SCAN+rVV10 gives As1 In3 P2 [P-4m2, tetragonal] a volume per atom of 26.2 Å^3/atom.
hybrid DFT (HSE06) predicts that Ag1 Cs2 F6 Pb1 [Fm-3m, cubic] has a N(E) within ~0.2 eV of E_F of 0.167 states/eV per atom, a Voigt–Reuss–Hill shear modulus of 13.28 GPa, a Hill Young's modulus E_H of 35.94 GPa, an elastic modulus C11 of 58.49 GPa, an elastic modulus C12 of 32.10 GPa and an elastic modulus C44 of 13.33 GPa.
revTPSS gives Ca1 Ge1 La2 N1 [P4/mmm, tetragonal] (keeping the CaLa2SnN lattice) a N(E) within ~0.2 eV of E_F of 0.474 states/eV per atom.
DFT (PBEsol) gives Co1 Ni2 Ru1 [I4/mmm, tetragonal] a formation enthalpy of 0.12 eV/atom.